Computed values

Mg3Ti9O20 (No. 1); r²SCAN+U; K/G 2.27; compressional wave velocity 8.66 km/s; transverse sound velocity 4.56 km/s; Debye sound velocity vD 5.10 km/s; Debye temperature (ΘD) 672 K; minimum lattice contribution to the thermal conductivity 1.9 W/(m·K)
SrCo2Ga5 (No. 71); r2SCAN meta-GGA (remark: metallic, and in good metals electrons carry most of the heat); K/G 1.50; compressional wave velocity 4.28 km/s; transverse sound velocity 2.54 km/s; Debye sound velocity vD 2.82 km/s; Debye temperature (ΘD) 324 K; minimum lattice contribution to the thermal conductivity 0.78 W/(m·K)
Sr(N3)F (P21/m); r2SCAN meta-GGA; K/G 1.77; compressional wave velocity 4.33 km/s; transverse sound velocity 2.46 km/s; Debye sound velocity vD 2.73 km/s; Debye temperature (ΘD) 334 K; minimum lattice contribution to the thermal conductivity 0.87 W/(m·K)
Ba2TiS4 (Pnma); r²SCAN+rVV10; K/G 2.33; compressional wave velocity 3.94 km/s; transverse sound velocity 2.06 km/s; Debye sound velocity vD 2.30 km/s; Debye temperature (ΘD) 228 K; minimum lattice contribution to the thermal conductivity 0.49 W/(m·K)
Sr2ZnHfSe5 (Cmc21); r²SCAN+rVV10; K/G 1.74; compressional wave velocity 3.79 km/s; transverse sound velocity 2.16 km/s; Debye sound velocity vD 2.40 km/s; Debye temperature (ΘD) 244 K; minimum lattice contribution to the thermal conductivity 0.52 W/(m·K)
V2W2Mo5 (No. 2); r2SCAN meta-GGA (remark: metallic, and in good metals electrons carry most of the heat); K/G 2.25; compressional wave velocity 6.06 km/s; transverse sound velocity 3.20 km/s; Debye sound velocity vD 3.58 km/s; Debye temperature (ΘD) 430 K; minimum lattice contribution to the thermal conductivity 1.1 W/(m·K)
Zr2MoSi2 (No. 127); r2SCAN meta-GGA (remark: metallic, and in good metals electrons carry most of the heat); K/G 1.56; compressional wave velocity 7.01 km/s; transverse sound velocity 4.12 km/s; Debye sound velocity vD 4.57 km/s; Debye temperature (ΘD) 528 K; minimum lattice contribution to the thermal conductivity 1.3 W/(m·K)
GeV4Se4S4 (No. 216); r2SCAN meta-GGA; K/G 1.39; compressional wave velocity 4.75 km/s; transverse sound velocity 2.88 km/s; Debye sound velocity vD 3.18 km/s; Debye temperature (ΘD) 348 K; minimum lattice contribution to the thermal conductivity 0.79 W/(m·K)
Sc2C (No. 227); r2SCAN meta-GGA; K/G 1.58; compressional wave velocity 7.17 km/s; transverse sound velocity 4.21 km/s; Debye sound velocity vD 4.66 km/s; Debye temperature (ΘD) 533 K; minimum lattice contribution to the thermal conductivity 1.3 W/(m·K)
Sr2In2Bi2As (No. 12); r²SCAN+rVV10 (remark: metallic, and in good metals electrons carry most of the heat); K/G 2.07; compressional wave velocity 2.97 km/s; transverse sound velocity 1.61 km/s; Debye sound velocity vD 1.80 km/s; Debye temperature (ΘD) 170 K; minimum lattice contribution to the thermal conductivity 0.35 W/(m·K)
NbWAl6 (No. 123); r2SCAN meta-GGA (remark: metallic, and in good metals electrons carry most of the heat); K/G 1.48; compressional wave velocity 6.85 km/s; transverse sound velocity 4.08 km/s; Debye sound velocity vD 4.52 km/s; Debye temperature (ΘD) 541 K; minimum lattice contribution to the thermal conductivity 1.4 W/(m·K)
Ni3(SeO3)3·H2O (No. 2); r²SCAN+U; K/G 1.60; compressional wave velocity 4.48 km/s; transverse sound velocity 2.62 km/s; Debye sound velocity vD 2.90 km/s; Debye temperature (ΘD) 375 K; minimum lattice contribution to the thermal conductivity 1.0 W/(m·K)
Ca2ZnGe3 (No. 194); r2SCAN meta-GGA (remark: metallic, and in good metals electrons carry most of the heat); K/G 1.50; compressional wave velocity 4.84 km/s; transverse sound velocity 2.87 km/s; Debye sound velocity vD 3.18 km/s; Debye temperature (ΘD) 337 K; minimum lattice contribution to the thermal conductivity 0.75 W/(m·K)
Ba3AlBi3 (Cmce); r²SCAN+rVV10; K/G 1.94; compressional wave velocity 2.90 km/s; transverse sound velocity 1.60 km/s; Debye sound velocity vD 1.78 km/s; Debye temperature (ΘD) 155 K; minimum lattice contribution to the thermal conductivity 0.29 W/(m·K)
V4AlC2 (No. 63); r2SCAN meta-GGA (remark: metallic, and in good metals electrons carry most of the heat); K/G 1.76; compressional wave velocity 8.35 km/s; transverse sound velocity 4.75 km/s; Debye sound velocity vD 5.28 km/s; Debye temperature (ΘD) 701 K; minimum lattice contribution to the thermal conductivity 2.0 W/(m·K)
ZrMn6Ge5Sb (No. 187); r2SCAN meta-GGA (remark: metallic, and in good metals electrons carry most of the heat); K/G 1.48; compressional wave velocity 5.51 km/s; transverse sound velocity 3.28 km/s; Debye sound velocity vD 3.63 km/s; Debye temperature (ΘD) 441 K; minimum lattice contribution to the thermal conductivity 1.1 W/(m·K)
Ta2RhAu (No. 47); r2SCAN meta-GGA (remark: metallic, and in good metals electrons carry most of the heat); K/G 2.77; compressional wave velocity 4.54 km/s; transverse sound velocity 2.24 km/s; Debye sound velocity vD 2.52 km/s; Debye temperature (ΘD) 295 K; minimum lattice contribution to the thermal conductivity 0.78 W/(m·K)
V6GaAl5 (No. 71); r2SCAN meta-GGA (remark: metallic, and in good metals electrons carry most of the heat); K/G 1.42; compressional wave velocity 6.69 km/s; transverse sound velocity 4.03 km/s; Debye sound velocity vD 4.46 km/s; Debye temperature (ΘD) 545 K; minimum lattice contribution to the thermal conductivity 1.4 W/(m·K)
Cs2EuNb6Br18 (No. 148); r²SCAN+rVV10; K/G 1.74; compressional wave velocity 2.91 km/s; transverse sound velocity 1.66 km/s; Debye sound velocity vD 1.85 km/s; Debye temperature (ΘD) 180 K; minimum lattice contribution to the thermal conductivity 0.37 W/(m·K)
W2MoMn3B4 (No. 38); r2SCAN meta-GGA (remark: metallic, and in good metals electrons carry most of the heat); K/G 1.39; compressional wave velocity 6.92 km/s; transverse sound velocity 4.20 km/s; Debye sound velocity vD 4.64 km/s; Debye temperature (ΘD) 636 K; minimum lattice contribution to the thermal conductivity 1.8 W/(m·K)
Ba3Fe2PtO9 (No. 186); r²SCAN+U; K/G 2.03; compressional wave velocity 5.40 km/s; transverse sound velocity 2.94 km/s; Debye sound velocity vD 3.28 km/s; Debye temperature (ΘD) 413 K; minimum lattice contribution to the thermal conductivity 1.1 W/(m·K)
BiSc4Se3 (Pmmm); r2SCAN meta-GGA (remark: metallic, and in good metals electrons carry most of the heat); K/G 1.84; compressional wave velocity 4.83 km/s; transverse sound velocity 2.71 km/s; Debye sound velocity vD 3.02 km/s; Debye temperature (ΘD) 320 K; minimum lattice contribution to the thermal conductivity 0.72 W/(m·K)
Sm2Ti2O5S2 (I4/mmm); r2SCAN meta-GGA; K/G 2.13; compressional wave velocity 6.54 km/s; transverse sound velocity 3.51 km/s; Debye sound velocity vD 3.92 km/s; Debye temperature (ΘD) 470 K; minimum lattice contribution to the thermal conductivity 1.2 W/(m·K)
ScTi2Pd2In3 (Amm2); r2SCAN meta-GGA (remark: metallic, and in good metals electrons carry most of the heat); K/G 2.24; compressional wave velocity 4.72 km/s; transverse sound velocity 2.50 km/s; Debye sound velocity vD 2.80 km/s; Debye temperature (ΘD) 313 K; minimum lattice contribution to the thermal conductivity 0.77 W/(m·K)